{"compound": "Sr2SiF8", "space_group": "C2/m, no. 12", "system": "(001)-oriented surface, 4.4 Å thin film", "method": "sX-LDA", "electron affinity [eV]": 1.5}
{"compound": "InGa2As2Sb", "space_group": "Cm, no. 8", "system": "(010)-oriented surface, 10.5 Å thin film", "method": "DFT-PBEsol", "electron affinity [eV]": 4.1}